DFT results

crystal & case & functional & result \\
\hline
polar orthorhombic (Pca21) HfO2 with Ca on 3.12% of the cation sites and compensating vacancies on 1.56% of the O sites & clamped to the polar phase's (111) plane at -1% biaxial strain, in its own lowest orientation, one quasi-random Hf31CaO63 cell & r2SCAN+rVV10 & ECN of Ca 5.9; d_mean(Ca), bond length 2.283 Å; ECN of Hf 6.7; d_mean(Hf), bond length 2.122 Å; ECN of O 3.4; d_mean(O), bond length 2.123 Å \\
polar Pca2₁ phase of ZrO2 with 3.12 cat.% Ca and compensating vacancies on 1.56% of O sites & (111) growth plane, -3% biaxial strain, disorder represented by a single quasi-random Zr31CaO63 supercell & r2SCAN+rVV10 & ECN of Ca 6.1; d_mean(Ca), bond length 2.281 Å; ECN of Zr 6.6; d_mean(Zr), bond length 2.122 Å; ECN of O 3.4; d_mean(O), bond length 2.124 Å \\
polar Pca2₁ phase of Hf0.5Zr0.5O2 with 3.12 cat.% Ca and compensating vacancies on 1.56% of O sites & (111) growth plane, -2% biaxial strain, disorder represented by a single quasi-random Zr16Hf15CaO63 supercell & r2SCAN+rVV10 & ECN of Ca 6.0; d_mean(Ca), bond length 2.282 Å; ECN of Hf 6.7; d_mean(Hf), bond length 2.115 Å; ECN of Zr 6.7; d_mean(Zr), bond length 2.130 Å \\